DFT results

1. α-Al₂O₃ [R-3c], Zr replacing Al paired with the H interstitial, charge +1, spin 1/2, about C1 symmetry, nucleus: H with 1 O at 1.59 Å and 1 Zr at 1.93 Å, part of the defect and with the most spin: r²SCAN on HSE06 geometries (remark: this charge is never the stable one) isotropic component of the ¹H hyperfine tensor 1055 MHz, electron–nuclear dipolar coupling A_dip of ¹H (A∥ = A_iso + 2A_dip) 12.7 MHz, spin-up minus spin-down electron count in the atom's Voronoi cell 0.526 electrons